DFT results

Crystal  System  Theory  Remark  Result
scandium and fluorine co-doped monoclinic ZrO₂ (P21/c) with cation-site and anion-site dopant fractions of 6.25% and 3.12% respectively  stress-free, one quasi-random Zr30Sc2O62F2 cell  HSE06  -  mean static relative permittivity at constant strain 18.8; smallest eigenvalue of the static εr tensor at zero strain change 16.1; ε2^S (static, ε1^S ≤ ε2^S ≤ ε3^S, principal values) 19.6; largest principal static εr at constant strain 20.8
rutile TiO2 with 1 Al for Ti and 1 interstitial H in 8 formula units  lowest arrangement found, (101) film clamped to the lattice of RuO2, space group P1, the ideal rutile cell's axes, single domain at 0 K and fixed strain  PBEsol  the same calculation in r2SCAN+rVV10 missed its lab check; for one orientation of the dopants; undoped rutile TiO2 comes out much too soft  orientationally averaged static dielectric constant 131; through-thickness static relative permittivity 157; static dielectric constant along a 145; total (electronic + ionic) dielectric constant along b 92.7; total (ionic + electronic) dielectric constant in the c direction 155
monoclinic (P21/c) Hf0.5Zr0.5O2 with Sc on 6.25% of the cation sites and compensating vacancies on 1.56% of the O sites  clamped to the polar phase's (001) plane at +2% biaxial strain, in its own lowest orientation, one quasi-random Hf15Zr15Sc2O63 cell  r2SCAN  not checked against measurements  mean static relative permittivity at constant strain 18.6; static permittivity normal to the film at fixed strain, with its long axis in the film's plane and its twofold axis in the film's plane 20.7; one third of the trace of the optical dielectric tensor 4.65; smallest eigenvalue of the static εr tensor at zero strain change 16.0; ε2^S (static, ε1^S ≤ ε2^S ≤ ε3^S, principal values) 19.0; largest principal static εr at constant strain 20.8
anatase TiO₂ co-doped with 1 Sr on Ti and 2 F on O sites per 16 formula units  lowest arrangement found, stress-free, space group P-4m2, the ideal anatase cell's axes a ≤ b, single domain at 0 K and fixed strain  PBEsol  the same calculation in r2SCAN+rVV10 missed its lab check  orientationally averaged static dielectric constant 43.6; static dielectric constant along a 52.0; total (electronic + ionic) dielectric constant along b 52.0; total (ionic + electronic) dielectric constant in the c direction 26.8
perovskite-type SrTiO₃/CaZrO₃ superlattice with (001) interfaces  1 and 1 cation planes in turn, stress-free, space group Pc, pseudocubic axes a ≤ b, single domain at 0 K and fixed strain  r2SCAN+rVV10 with PBEsol's Born charges and ε∞  this method missed its lab check; the cell is polar, so this may be a frozen ferroelectric's response; omits the quantum motion that keeps real SrTiO3 non-polar  orientationally averaged static dielectric constant 51.5; out-of-plane static dielectric constant 65.6; static dielectric constant along a 44.4; total (electronic + ionic) dielectric constant along b 44.4; total (ionic + electronic) dielectric constant in the c direction 65.7
perovskite SrTiO3 with 4 Ba for Sr in 8 formula units  one quasi-random cell, (001) film at +3% biaxial strain, space group Ama2, pseudocubic axes a ≤ b, single domain at 0 K and fixed strain  LDA  the same calculation in r2SCAN+rVV10 missed its lab check; for one orientation of the dopants; the cell is polar, so this may be a frozen ferroelectric's response; omits the quantum motion that keeps real SrTiO3 non-polar  orientationally averaged static dielectric constant 48.7; through-thickness static relative permittivity 62.5; static dielectric constant along a 41.8; total (electronic + ionic) dielectric constant along b 41.8; total (ionic + electronic) dielectric constant in the c direction 62.5
tetragonal (P42/nmc) HfO2 with Sc on 6.25% of the cation sites and compensating vacancies on 1.56% of the O sites  clamped to the polar phase's (111) plane at 0% biaxial strain, in its own lowest orientation, one quasi-random Hf30Sc2O63 cell  r2SCAN  the same calculation in r2SCAN+rVV10 missed its lab check; the tetragonal cell is distorted, and is tetragonal only on average  mean static relative permittivity at constant strain 32.0; static εzz at fixed strain, z along the film normal and the fourfold axis at about 55° to z 28.1; smallest eigenvalue of the static εr tensor at zero strain change 20.6; ε2^S (static, ε1^S ≤ ε2^S ≤ ε3^S, principal values) 29.2; largest principal static εr at constant strain 46.1
monoclinic P21/c HfO₂ doped with 50% Zr on the cation sites  stress-free, one quasi-random Hf16Zr16O64 cell  r2SCAN  -  mean static relative permittivity at constant strain 18.8; smallest eigenvalue of the static εr tensor at zero strain change 15.5; ε2^S (static, ε1^S ≤ ε2^S ≤ ε3^S, principal values) 19.6; largest principal static εr at constant strain 21.4
Hf₀.₅Zr₀.₅O₂:Co (Pca2₁, 6.25% cation-site substitution, 3.12% of O sites vacant for charge balance)  stress-free, one quasi-random Hf15Zr15Co2O62 cell  PBEsol  the gap is narrow, which makes responses unsure  mean static relative permittivity at constant strain 24.2; static relative permittivity εr along the long axis a at constant strain 21.2; b-axis static k value at fixed strain 25.4; κ along the polar axis c (static, fixed strain) 26.0
tetragonal (P42/nmc) HfO2 with Gd on 6.25% of the cation sites and compensating vacancies on 1.56% of the O sites  clamped to the polar phase's (111) plane at -2% biaxial strain, in its own lowest orientation, one quasi-random Hf30Gd2O63 cell  LDA  the same calculation in r2SCAN+rVV10 missed its lab check; the tetragonal cell is distorted, and is tetragonal only on average; linear only in small fields  mean static relative permittivity at constant strain 26.0; static εzz at fixed strain, z along the film normal and the fourfold axis at about 55° to z 25.3; smallest eigenvalue of the static εr tensor at zero strain change 19.5; ε2^S (static, ε1^S ≤ ε2^S ≤ ε3^S, principal values) 27.4; largest principal static εr at constant strain 31.2
Pca2₁ HfO₂ with 6.25% Si on the cation sites  stress-free, one quasi-random Hf30Si2O64 cell  PBEsol  -  mean static relative permittivity at constant strain 25.0; static relative permittivity εr along the long axis a at constant strain 19.7; b-axis static k value at fixed strain 28.1; κ along the polar axis c (static, fixed strain) 27.1
charge-compensated Gd-doped tetragonal ZrO₂ (P42/nmc) with Gd on 6.25% of cation sites and vacancies on 1.56% of O sites  clamped to the polar phase's (111) plane at 0% biaxial strain, in its own lowest orientation, one quasi-random Zr30Gd2O63 cell  r2SCAN+rVV10  this method missed its lab check  mean static relative permittivity at constant strain 41.4; static εzz at fixed strain, z along the film normal and the fourfold axis at about 55° to z 39.4; smallest eigenvalue of the static εr tensor at zero strain change 20.8; ε2^S (static, ε1^S ≤ ε2^S ≤ ε3^S, principal values) 50.8; largest principal static εr at constant strain 52.7
Hf₀.₅Zr₀.₅O₂:Al (Pca2₁, 6.25% cation-site substitution, 1.56% of O sites vacant for charge balance)  (001) film at -1% biaxial strain, one quasi-random Hf15Zr15Al2O63 cell  PBEsol  not checked against measurements  mean static relative permittivity at constant strain 25.5; through-thickness static dielectric constant at fixed strain 29.6; one third of the trace of the optical dielectric tensor 5.22; static relative permittivity εr along the long axis a at constant strain 21.2; b-axis static k value at fixed strain 25.6; κ along the polar axis c (static, fixed strain) 29.6
tetragonal (P42/nmc) Hf0.5Zr0.5O2 with Er on 6.25% of the cation sites and compensating vacancies on 1.56% of the O sites  clamped to the polar phase's (111) plane at -2% biaxial strain, in its own lowest orientation, one quasi-random Hf15Zr15Er2O63 cell  LDA  the same calculation in r2SCAN+rVV10 missed its lab check  mean static relative permittivity at constant strain 34.4; static εzz at fixed strain, z along the film normal and the fourfold axis at about 55° to z 40.9; smallest eigenvalue of the static εr tensor at zero strain change 21.7; ε2^S (static, ε1^S ≤ ε2^S ≤ ε3^S, principal values) 32.8; largest principal static εr at constant strain 48.6
monoclinic Hf₀.₅Zr₀.₅O₂ (P21/c)  clamped to the polar phase's (101) plane at -3% biaxial strain, in its own lowest orientation, one quasi-random Hf16Zr16O64 cell  r2SCAN+rVV10  not checked against measurements; the monoclinic phase is strongly distorted  mean static relative permittivity at constant strain 24.1; static permittivity normal to the film (at fixed strain, with its long axis at about 45° to the film's normal, its twofold axis in the film's plane and the normal within its acute angle) 20.6; one third of the trace of the optical dielectric tensor 4.72; smallest eigenvalue of the static εr tensor at zero strain change 16.5; ε2^S (static, ε1^S ≤ ε2^S ≤ ε3^S, principal values) 21.2; largest principal static εr at constant strain 34.7
tetragonal P42/nmc phase of ZrO₂ with Al (6.25% of cation sites) and Sc (6.25% of cation sites), charge-balanced by vacancies on 3.12% of the O sublattice  stress-free, one quasi-random Zr28Al2Sc2O62 cell  LDA  the same calculation in r2SCAN+rVV10 missed its lab check; the tetragonal cell is distorted, and is tetragonal only on average  mean static relative permittivity at constant strain 29.4; smallest eigenvalue of the static εr tensor at zero strain change 23.9; ε2^S (static, ε1^S ≤ ε2^S ≤ ε3^S, principal values) 31.4; largest principal static εr at constant strain 32.9
rutile modification of TiO₂  (111) film clamped to the lattice of MoO2, space group C2/c, the ideal rutile cell's axes a ≤ b, single domain at 0 K and fixed strain  LDA  the same calculation in r2SCAN+rVV10 missed its lab check; undoped rutile TiO2 comes out much too soft  orientationally averaged static dielectric constant 92.0; through-thickness static relative permittivity 102; static dielectric constant along a 65.1; total (electronic + ionic) dielectric constant along b 65.1; total (ionic + electronic) dielectric constant in the c direction 146
(Al + Ta)-doped rutile TiO₂ (8-f.u. cell, Ti sites substituted with 1 Al and 1 Ta)  lowest arrangement found, (110) film clamped to the lattice of SnO2, space group Cm, the ideal rutile cell's axes a ≤ b, single domain at 0 K and fixed strain  LDA  the same calculation in r2SCAN+rVV10 missed its lab check; a very soft mode makes the permittivity uncertain normal to the film; functionals give different space groups; for one orientation of the dopants; the cell is polar, so this may be a frozen ferroelectric's response; undoped rutile TiO2 comes out much too soft  orientationally averaged static dielectric constant 77.2; through-thickness static relative permittivity 78.2; static dielectric constant along a 79.7; total (electronic + ionic) dielectric constant along b 79.7; total (ionic + electronic) dielectric constant in the c direction 72.4
P21/c-phase HfO₂ with 6.25% of cation sites La, 6.25% of cation sites Y and 3.12% of O sites vacant to compensate charge  stress-free, one quasi-random Hf28La2Y2O62 cell  r2SCAN  -  mean static relative permittivity at constant strain 19.0; smallest eigenvalue of the static εr tensor at zero strain change 16.2; ε2^S (static, ε1^S ≤ ε2^S ≤ ε3^S, principal values) 19.7; largest principal static εr at constant strain 21.0
Pca2₁ Hf₀.₅Zr₀.₅O₂ with 6.25% Ge on the cation sites  (001) film at +2% biaxial strain, one quasi-random Hf15Zr15Ge2O64 cell  PBEsol  not checked against measurements  mean static relative permittivity at constant strain 28.8; through-thickness static dielectric constant at fixed strain 30.2; one third of the trace of the optical dielectric tensor 5.26; static relative permittivity εr along the long axis a at constant strain 21.6; b-axis static k value at fixed strain 34.7; κ along the polar axis c (static, fixed strain) 30.2
CaTiO₃ perovskite  (111) film at 0% biaxial strain, space group Pnma, pseudocubic axes a ≤ b ≤ c, single domain at 0 K and fixed strain  r2SCAN+rVV10 with PBEsol's Born charges and ε∞  this method missed its lab check; a very soft mode makes the permittivity uncertain normal to the film; functionals disagree over twofold along one direction; functionals disagree on whether it's polar; its symmetry isn't settled; r2SCAN+rVV10 overestimates undoped CaTiO3's permittivity  orientationally averaged static dielectric constant 2720; through-thickness static relative permittivity 660; static dielectric constant along a 255; total (electronic + ionic) dielectric constant along b 3960; total (ionic + electronic) dielectric constant in the c direction 3960
NaTaO₃ perovskite  (001) film at 0% biaxial strain, space group Pnma, pseudocubic axes a ≤ b, single domain at 0 K and fixed strain  PBEsol  the same calculation in r2SCAN+rVV10 missed its lab check; the soft mode is very sensitive to the pseudopotentials  orientationally averaged static dielectric constant 164; through-thickness static relative permittivity 169; static dielectric constant along a 149; total (electronic + ionic) dielectric constant along b 173; total (ionic + electronic) dielectric constant in the c direction 170
HfO₂ in the monoclinic P21/c structure with 1.56% O-site vacancies, uncompensated  clamped to the polar phase's (111) plane at -2% biaxial strain, in its own lowest orientation, Hf32O63 cell  PBEsol  not checked against measurements; the monoclinic phase is strongly distorted  mean static relative permittivity at constant strain 20.6; εzz(0) at fixed strain, z along the film normal, long axis ≈55° and twofold axis ≈55° from z, z within its acute angle 19.9; one third of the trace of the optical dielectric tensor 5.10; smallest eigenvalue of the static εr tensor at zero strain change 15.2; ε2^S (static, ε1^S ≤ ε2^S ≤ ε3^S, principal values) 20.1; largest principal static εr at constant strain 26.4
Pca2₁ HfO₂ with 3.12% Ti on the cation sites  stress-free, one quasi-random Hf31TiO64 cell  r2SCAN+rVV10  -  mean static relative permittivity at constant strain 22.0; static relative permittivity εr along the long axis a at constant strain 19.6; b-axis static k value at fixed strain 24.0; κ along the polar axis c (static, fixed strain) 22.4
Ruddlesden-Popper-type Sr₃Ti₂O₇  (001) film at -0.5% biaxial strain, space group I4/mmm, the ideal Ruddlesden-Popper cell's axes a ≤ b, single domain at 0 K and fixed strain  LDA  the same calculation in r2SCAN+rVV10 missed its lab check  orientationally averaged static dielectric constant 71.8; through-thickness static relative permittivity 28.3; static dielectric constant along a 93.6; total (electronic + ionic) dielectric constant along b 93.6; total (ionic + electronic) dielectric constant in the c direction 28.3
monoclinic P21/c phase of HfO₂ with 6.25% substitutional W on the cation sublattice, compensated by vacancies on 3.12% of the same sublattice  stress-free, one quasi-random Hf29W2O64 cell  HSE06  -  mean static relative permittivity at constant strain 17.8; smallest eigenvalue of the static εr tensor at zero strain change 15.7; ε2^S (static, ε1^S ≤ ε2^S ≤ ε3^S, principal values) 18.5; largest principal static εr at constant strain 19.3
perovskite SrTiO3 with 1 La for Sr and 1 Al for Ti in 4 formula units  lowest arrangement found, (001) film at -3% biaxial strain, space group P2, pseudocubic axes a ≤ b, single domain at 0 K and fixed strain  LDA  the same calculation in r2SCAN+rVV10 missed its lab check; for one orientation of the dopants; omits the quantum motion that keeps real SrTiO3 non-polar  orientationally averaged static dielectric constant 61.7; through-thickness static relative permittivity 88.8; static dielectric constant along a 41.7; total (electronic + ionic) dielectric constant along b 54.5; total (ionic + electronic) dielectric constant in the c direction 88.8
Er-doped m-Hf₀.₅Zr₀.₅O₂ (P21/c), 12.5 cat% Er, with 3.12% compensating O vacancies  stress-free, one quasi-random Hf14Zr14Er4O62 cell  r2SCAN  -  mean static relative permittivity at constant strain 18.5; smallest eigenvalue of the static εr tensor at zero strain change 15.9; ε2^S (static, ε1^S ≤ ε2^S ≤ ε3^S, principal values) 18.9; largest principal static εr at constant strain 20.5
O-deficient orthorhombic Pca2_1 Hf₀.₅Zr₀.₅O₂ with uncompensated vacancies on 3.12% of the O sites  (001) film at +2% biaxial strain, one quasi-random Hf16Zr16O62 cell  LDA  not checked against measurements  mean static relative permittivity at constant strain 24.7; through-thickness static dielectric constant at fixed strain 24.2; one third of the trace of the optical dielectric tensor 5.86; static relative permittivity εr along the long axis a at constant strain 22.2; b-axis static k value at fixed strain 27.6; κ along the polar axis c (static, fixed strain) 24.2
rutile TiO2 with 3 Ge for Ti in 8 formula units  one quasi-random cell, stress-free, space group C2/m, the ideal rutile cell's axes a ≤ b, single domain at 0 K and fixed strain  r2SCAN+rVV10 with PBEsol's Born charges and ε∞  this method missed its lab check; undoped rutile TiO2 comes out much too soft  orientationally averaged static dielectric constant 52.4; static dielectric constant along a 56.7; total (electronic + ionic) dielectric constant along b 56.7; total (ionic + electronic) dielectric constant in the c direction 43.6
tetragonal (P42/nmc) ZrO2 with La on 6.25% of the cation sites and compensating vacancies on 1.56% of the O sites  clamped to the polar phase's (111) plane at 0% biaxial strain, in its own lowest orientation, one quasi-random Zr30La2O63 cell  r2SCAN+rVV10  this method missed its lab check  mean static relative permittivity at constant strain 48.8; static εzz at fixed strain, z along the film normal and the fourfold axis at about 55° to z 49.0; smallest eigenvalue of the static εr tensor at zero strain change 21.0; ε2^S (static, ε1^S ≤ ε2^S ≤ ε3^S, principal values) 59.3; largest principal static εr at constant strain 66.1
O-deficient t-Hf₀.₅Zr₀.₅O₂ (P42/nmc) with 1.56% of O sites vacant and uncompensated  clamped to the polar phase's (111) plane at -2% biaxial strain, in its own lowest orientation, one quasi-random Hf16Zr16O63 cell  r2SCAN+rVV10  this method missed its lab check; the tetragonal cell is distorted, and is tetragonal only on average  mean static relative permittivity at constant strain 23.4; static εzz at fixed strain, z along the film normal and the fourfold axis at about 55° to z 20.2; smallest eigenvalue of the static εr tensor at zero strain change 16.4; ε2^S (static, ε1^S ≤ ε2^S ≤ ε3^S, principal values) 23.4; largest principal static εr at constant strain 30.4